Formula & Space group & Method & Remark & Net magnetic moment [μB/atom] & experiment \\
\hline
Cu$_{2}$NiO$_{4}$ & C2/c, #15 & r²SCAN+U & - & 0.0 & - \\
Sc5In2O2 & Imma & r²SCAN & the magnetic order is undecided & 0.1 & - \\
Co$_{2}$NZr$_{4}$ & Fd$\bar{3}$m, #227 & r²SCAN & - & 0.0 & - \\
BaMg$_{2}$N$_{4}$U & Fmm2, #42 & r²SCAN & - & 0.0 & - \\
SbTaZr & I4/mmm, #139 & r²SCAN & - & 0.0 & - \\
As$_{4}$CoPd & P2/m, #10 & r²SCAN & - & 0.0 & - \\
Mg$_{2}$Pd & Fd$\bar{3}$m, #227 & revTPSS & - & 0.0 & - \\
Ge$_{5}$Te$_{6}$ & R$\bar{3}$m, #166 & r²SCAN+rVV10 & - & 0.0 & - \\
germanium disulfide (GeS$_{2}$) & P6$_{3}$mc, #186 & optB86b-vdW & - & 0.0 & - \\
GeLi$_{2}$S$_{4}$Sn & I$\bar{4}$2m, #121 & r²SCAN+rVV10 & - & 0.0 & - \\
SrIn2Se4 & Fddd & HSEsol & - & 0.0 & - \\
chalcopyrite magnesium silicon phosphide & - & r²SCAN+rVV10 & - & 0.0 & - \\
CuNaO & I4/mmm, #139 & r²SCAN+U+rVV10 & - & 0.0 & - \\
hafnium titanate (HfTiO$_{4}$) & P2/c, #13 & r²SCAN+U & - & 0.0 & - \\
BaPo & Fm-3m & r²SCAN & - & 0.0 & - \\
Ba$_{4}$Ir$_{3}$NdO$_{12}$ & C2/m, #12 & r²SCAN & 4f moments left out & 0.0 & - \\
O$_{8}$RbV$_{3}$ & P2$_{1}$/m, #11 & r²SCAN & - & 0.0 & - \\
Cd$_{4}$Se$_{3}$Te & P$\bar{4}$3m, #215 & B3LYP & - & 0.0 & - \\
In2Ge2O7 & P21/c & r²SCAN & - & 0.0 & - \\
Ti$_{2}$V & I4/mmm, #139 & r²SCAN & - & 0.0 & - \\
Gd$_{6}$NiTe$_{2}$ & P$\bar{6}$2m, #189 & r²SCAN & - & 5.3 & - \\
AuCrTe$_{4}$ & P2/m, #10 & r²SCAN+rVV10 & - & 0.0 & - \\
Se$_{4}$SnZr & P$\bar{3}$m1, #164 & optB86b-vdW & - & 0.0 & - \\
InPd$_{2}$ & Pnma, #62 & r²SCAN & - & 0.0 & - \\
BeP$_{4}$Si$_{2}$Zn & I$\bar{4}$2m, #121 & r²SCAN & - & 0.0 & - \\
AsBe$_{2}$P$_{3}$Si$_{2}$ & C2, #5 & r²SCANh & - & 0.0 & - \\
O$_{9}$P$_{2}$Te$_{2}$ & Cc, #9 & r²SCAN & - & 0.0 & - \\
AlGa$_{7}$O$_{12}$ & P$\bar{1}$, #2 & r²SCAN & - & 0.0 & - \\
AlBiCdTe & R3m, #160 & B3LYP & - & 0.0 & - \\
La2Bi4O9 & C2 & HSE & - & 0.0 & - \\
FeGe$_{2}$Mn$_{3}$ & Ibam, #72 & r²SCAN+rVV10 & - & 0.0 & - \\
Tb & R-3m & optB86b-vdW & 4f moments left out & 0.0 & Tb (phase not stated): saturation moment per atom 9.34 μB (ground state) \\